compound; symmetry; functional; VB1–VB2 splitting [eV]
YOF; Pnma, No. 62; r2SCAN meta-GGA; 0.00
Au2SrS4; I4_1/a, No. 88; r2SCAN meta-GGA; 0.16
Hg2SO4; P2/c, No. 13; r2SCAN+rVV10; 0.66
C10H11Cl2N3Pd; P-1; r2SCAN+rVV10; 0.03
Sm10S19; P4_2/n, No. 86; r2SCAN meta-GGA; 0.00
Rb2Pb(SeO3)2; R-3m; r2SCAN meta-GGA; 0.56
InPtLiO4; Imma, No. 74; r2SCAN meta-GGA; 0.09
Ta2CaRb2O7; I4/mmm, No. 139; r2SCAN meta-GGA; 0.00
BeCsF3; Pnma, No. 62; r2SCAN meta-GGA; 0.00
RbBa2Nb3O10; P4/mmm; r2SCAN meta-GGA; 0.00
BiSrBa2Na3Sb2; Amm2, No. 38; r2SCAN+rVV10; 0.04
orthorhombic BaH4P2O8; -; r2SCAN meta-GGA; 0.00
ZnK2Te2; Ibam, No. 72; r2SCAN+rVV10; 0.00
AlAgTeSe; Cc, No. 9; r2SCAN+rVV10; 0.21
HfBa2Se2S2; I4/mmm, No. 139; r2SCAN+rVV10; 0.05
TaCa2Na3Se6; C2/m, No. 12; r2SCAN+rVV10; 0.00